Simulation summary

| Crystal | Symmetry | Functional | K_0 [GPa] |
|---|---|---|---|
| Sr8Cd2In2SnSi3 | Fmm2 | PET-OMAD-S (machine-learned potential) | 32 |
| Hf6TiMoC6N2 | Imm2, orthorhombic | PET-OMat-S (machine-learned potential) | 246 |
| Rh6SnPb | Cmmm, orthorhombic | DFT-r2SCAN | 212 |
| Sc3HfCu2 | P4/mmm, tetragonal | DFT-PBEsol | 91 |
| SrIr2Si2 | P4/nmm, tetragonal | DFT-PBEsol | 152 |
| Zr3CoRuSn3 | P-62c, hexagonal | PET-OMat-S (machine-learned potential) | 114 |
| Y3Au2Ga | P4/mmm, tetragonal | PET-OMat-S (machine-learned potential) | 74 |
| Nb4W2Si3Ge | Amm2, orthorhombic | DFT-PBEsol | 222 |
| CaRuGa2 | Pnma, orthorhombic | MACE-MPA-0 (machine-learned potential) | 83 |
| Sc3PdGa5 | P-62m, hexagonal | DFT-HSE06 | 105 |
| Co2Ag3Cu | P3m1, trigonal | DFT-PBEsol | 150 |
| TaPt8 | I4/mmm | EAM (force field) | 247 |
| HfFeIr2CoNiGa2 | I212121 | MACE-MPA-0 (machine-learned potential) | 199 |
| SnCSi8 | Cm, monoclinic | GFN1-xTB (tight binding) | 90 |
| Ag2In4AsPTe4 | C222, orthorhombic | PET-OMAD-S (machine-learned potential) | 47 |
| Ni3AgAl4 | R3m, rhombohedral | EAM (force field) | 82 |
| In5GaAl2N4P4 | Pm | PET-OMAD-S (machine-learned potential) | 95 |
| ZrPt6Ag | P4/mmm | DFT-PBEsol | 242 |
| In3Ga3NP4As | P1, triclinic | PET-OMAD-S (machine-learned potential) | 76 |
| Zr3TiNi4Ge4 | P-43m, cubic | PBE0 | 156 |
| Ta2CuCo3Al3 | Amm2, orthorhombic | MACE-MPA-0 (machine-learned potential) | 174 |
| Sr4Ag | Fmmm, orthorhombic | DFT-r2SCAN | 17 |
| Sc3Pt2Sn3 | P-62m, hexagonal | PET-OMat-S (machine-learned potential) | 89 |
| Zr3Pt4Si4 | Immm, orthorhombic | DFT-PBEsol | 202 |